Calculated properties

## In2NaRbTe4 [I422, tetragonal]
DFT-r2SCAN results
mass density: 5.05 g/cc
energy relative to the most stable decomposition products: 20 meV/atom
cohesive energy of the solid: 2.77 eV per atom

## F6MnV [P21/c, monoclinic]
DFT-r2SCAN results
mass density: 3.55 g/cc
energy relative to the most stable decomposition products: 7 meV/atom
cohesive energy of the solid: 4.72 eV per atom
DOS at the Fermi level: 0.31 per eV per atom

## Li4OsO5 [I4/m]
DFT-r2SCAN results
mass density: 5.78 g/cc
energy relative to the most stable decomposition products: 17 meV/atom
cohesive energy of the solid: 4.68 eV per atom

## AlIr2Mn2 [R-3m, rhombohedral]
DFT-r2SCAN results
mass density: 12.50 g/cc
energy relative to the most stable decomposition products: 46 meV/atom
cohesive energy of the solid: 5.48 eV per atom
DOS at the Fermi level: 0.50 per eV per atom

## Sr2CrO4Cl [Pbcm]
r2SCAN+U results
mass density: 3.90 g/cc
energy relative to the most stable decomposition products: -24 meV/atom

## FeMnO4Sr [Cc, monoclinic]
DFT-r2SCAN results
mass density: 4.31 g/cc
energy relative to the most stable decomposition products: 110 meV/atom
cohesive energy of the solid: 5.20 eV per atom

## Lu2O6PtZn [P21/c, monoclinic]
DFT-r2SCAN results
mass density: 10.42 g/cc
energy relative to the most stable decomposition products: 66 meV/atom
cohesive energy of the solid: 5.74 eV per atom

## CuO2Os [R-3m, rhombohedral], treated as non-magnetic
DFT-r2SCAN results
mass density: 9.63 g/cc
cohesive energy of the solid: 4.81 eV per atom
DOS at the Fermi level: 0.974 per eV per atom

## C2CaNi [Amm2, orthorhombic]
DFT-r2SCAN results
mass density: 4.10 g/cc
energy relative to the most stable decomposition products: -61 meV/atom
cohesive energy of the solid: 5.75 eV per atom
DOS at the Fermi level: 0.09 per eV per atom

## Na5FeO4 [Pmmn]
DFT-r2SCAN results
mass density: 2.77 g/cc
energy relative to the most stable decomposition products: 1 meV/atom
cohesive energy of the solid: 3.72 eV per atom

## Ba2InGaO5 [Imma]
DFT-r2SCAN results
mass density: 6.33 g/cc
energy relative to the most stable decomposition products: -28 meV/atom
cohesive energy of the solid: 5.09 eV per atom

## Pd2TbZn [Fm-3m, cubic]
DFT-PBE results
mass density: 9.92 g/cc
energy relative to the most stable decomposition products: 80 meV/atom
DOS at the Fermi level: 0.53 per eV per atom

## cobalt monogermanide [Pnma, orthorhombic]
DFT-r2SCAN results
mass density: 8.37 g/cc
cohesive energy of the solid: 4.41 eV per atom
experiment: CoGe (Ni3Sn4 type, C2/m): density 8.24 g/cm³ (pycnometric)

## Li3MnN2 [Ibam, orthorhombic]
DFT-r2SCAN results
mass density: 2.93 g/cc
cohesive energy of the solid: 3.43 eV per atom
experiment: Li3MnN2 (cubic, CaF2-type superstructure): density 3.07 g/cm³ (X-ray diffraction)

## CrFe2MgO6 [Ima2, orthorhombic]
DFT-r2SCAN results
mass density: 4.43 g/cc
energy relative to the most stable decomposition products: 83 meV/atom
cohesive energy of the solid: 5.20 eV per atom

## CsCu2LaS4 [Pc, monoclinic]
DFT-r2SCAN results
mass density: 4.72 g/cc
energy relative to the most stable decomposition products: 105 meV/atom
cohesive energy of the solid: 4.17 eV per atom